First-principles data

Crystal  Theory  Remark  Result
Ni(001) on LiF(001) (rock salt structure)  r²SCAN+rVV10  -  spacing 2.38 Å
P63/mmc Mg(10-10) on Pca21 HfO2(100), fit 2  r²SCAN+rVV10  this method failed a lab check: work of separation  work of separation 1.10 J/m²